B2 HfRu [Pm-3m] by WC → elastic stiffness constant C$_{44}$ 86.64 GPa, Poisson's ratio (Hill) 0.292, v$_{L}$ (polycrystal) 5.066 km/s, transverse wave speed c$_{T}$ in a polycrystalline solid 2.746 km/s, Θ$_{D}$ (elastic) 357.7 K